Computed values

| Compound | Space group | System | Method | Remark | Result |
|---|---|---|---|---|---|
| gallium nitride | - | lithium–lithium defect pair (Li_i–Li_Ga), charge -1, Cs symmetry, local vibrational mode: the 3rd highest of 9 found about its light atoms, mostly of atoms other than the defect's Li and Li, in a phonon gap | PBEsol at r²SCAN's lattice | its lab check passed, but had no case like this; further local modes may be missing | mode frequency (harmonic) 499 cm⁻¹ |
| otherwise H-terminated Si(001)-2×1 | - | gain peak (mostly the symmetric Si-H stretch of SiH2 bonded to Cl and Si) in the infrared difference spectrum (after less before, reacting groups only, field normal to the surface, 20 cm-1 line width) of the step SiH2Cl2(g) → SiH2Cl* + Cl* (at the two atoms of one dimer (bare Si and bare Si)), computational cell 2.4 nm² in area | r²SCAN+rVV10 | the product may have lower forms | harmonic normal-mode frequency 2207 cm⁻¹ |
| 4H-silicon carbide | P63mc | nitrogen interstitial (N_i), 4H polytype, charge +1, C1 but nearly Cs symmetry, local vibrational mode: the 2nd highest of 3, mostly of atoms other than the defect's N | PBEsol at r²SCAN's lattice | may lie within the host's longitudinal optical band | mode frequency (harmonic) 974 cm⁻¹ |
| β-silicon nitride | P63/m | magnesium at the silicon position (Mg_Si), charge -2, Cs symmetry, local vibrational mode: the 2nd highest of 3, mostly of atoms other than the defect's Mg | PBEsol at r²SCAN's lattice | - | mode frequency (harmonic) 1183 cm⁻¹ |